First-principles data

Calculations on a Zn atom (bonded to 4 O; 3.29 Å from the defect) at interstitial H (charge -1; as H on metal; nearest metals Ga at 1.6 Å, In at 2.9 Å, Zn at 2.9 Å, In at 3.1 Å and Zn at 3.1 Å) in underdense amorphous InGaZnO4 of density 4.75 g/cm³ with HSE06 on r²SCAN geometries (remark: such values missed their lab check; a learned potential made the glass; the structure isn't a minimum in HSE06; usually not the lowest form at this charge; includes a lasting rearrangement of the glass) yield a ⁶⁷Zn C_Q of 27.3 MHz.